Computed values

| formula | space group | method | calculated electronic band gap [eV] |
|---|---|---|---|
| Ta7SnO | I-4m2 | DFT-r2SCAN | 0.00 |
| Na2CaO4 | #15 | DFT-r2SCAN | 3.11 |